GeSiS3 [P2_1/c], (100) surface by r²SCAN+rVV10 -> semilocal electron affinity 3.75 eV, semilocal ionisation energy 6.08 eV
TmSm3O6 [R-3], (21-34) surface by r2SCAN meta-GGA (remark: about 0.3 eV less on a face of like energy; 4f levels left out) -> semilocal electron affinity 0.55 eV, semilocal ionisation energy 5.18 eV
CdCs2Se2 [Ibam], (010) surface by r²SCAN+rVV10 -> semilocal electron affinity 1.27 eV, semilocal ionisation energy 3.72 eV
GaNiEr3S7 [P6_3], (10-10) surface by r²SCAN+rVV10 (remark: 4f levels left out) -> semilocal electron affinity 4.45 eV, semilocal ionisation energy 5.98 eV
ScCl3 [R-3], (0001) surface by r²SCAN+rVV10 -> semilocal electron affinity 4.26 eV, semilocal ionisation energy 8.34 eV
KLiSi2O5 [P21], (100) surface by r²SCAN+rVV10 -> semilocal electron affinity -0.62 eV, semilocal ionisation energy 4.94 eV
Ni2GeO4 [Fd-3m], (100) surface by r²SCAN+U (remark: about 0.9 eV less on a face of like energy) -> semilocal electron affinity 4.69 eV, semilocal ionisation energy 7.51 eV
Mn2Y2O7 [Fd-3m], (211) surface by r²SCAN+rVV10 (remark: a learned potential puts a cut that couldn't be used 0.44 J/m² lower) -> semilocal electron affinity 4.07 eV, semilocal ionisation energy 5.90 eV
defect chalcopyrite ZnGa2S4 [I-4], (100) surface by r²SCAN+rVV10 (remark: about 0.5 eV less on a face of like energy) -> semilocal electron affinity 4.30 eV, semilocal ionisation energy 7.34 eV
Cu2CdGeTe2Se2 [C2], (100) surface by r²SCAN+rVV10 -> semilocal electron affinity 4.49 eV, semilocal ionisation energy 4.68 eV
Bi3AsTe6 [R3m], (0001) surface by r²SCAN+rVV10 (remark: from the mean of two unlike faces) -> semilocal electron affinity 4.52 eV, semilocal ionisation energy 4.86 eV
CdCa2SrO4 [Cmmm], (010) surface by r²SCAN+rVV10 -> semilocal electron affinity 1.08 eV, semilocal ionisation energy 4.25 eV
Tl3AsO4 [P6_3], (10-10) surface by r2SCAN meta-GGA -> semilocal electron affinity 2.65 eV, semilocal ionisation energy 5.53 eV
alpha-SrSiO3, (10-1) surface by r2SCAN meta-GGA -> semilocal electron affinity 1.88 eV, semilocal ionisation energy 7.19 eV
HgGa2Se2 [R-3m], (0001) surface by r²SCAN+rVV10 -> semilocal electron affinity 4.13 eV, semilocal ionisation energy 5.49 eV
TlHPO3 [P21/c], (100) surface by r2SCAN meta-GGA -> semilocal electron affinity 1.94 eV, semilocal ionisation energy 5.70 eV